First-principles data

| Compound | Symmetry | System | Method | max. abs. orbital moment on a single atom [μB] |
|---|---|---|---|---|
| PdFeOTe | P4/nmm | (101) surface, 3.5 Å film | PBEsol+SOC | 0.035 |